| compound | symmetry | theory | net magnetic moment [μB/atom] |
|---|---|---|---|
| Ca2As2O7 | C2/c | r2SCAN | 0.00 |